{"compound": "ordered Mg0.5Zn0.5O", "space_group": "Pmc21", "system": "chromium atom occupying a magnesium lattice site (Cr(Mg)), an ordered alloy", "method": "r2SCAN", "r_min(Cr–O), charge state q = +1 [Å]": 1.91, "chromium displacement from the lattice site in the +1 charge state [Å]": 0.09, "r_min(Cr–O), charge state q = 0 [Å]": 1.97, "chromium displacement from the lattice site in the 0 charge state [Å]": 0.01}
{"compound": "HfZrO4", "space_group": "Cmmm", "system": "Cr on Zr's site", "method": "HSE06", "r_min(Cr–O), charge state q = -1 [Å]": 2.04, "chromium displacement from the lattice site in the -1 charge state [Å]": 0.01, "r_min(Cr–O), charge state q = -2 [Å]": 2.13, "chromium displacement from the lattice site in the -2 charge state [Å]": 0.00}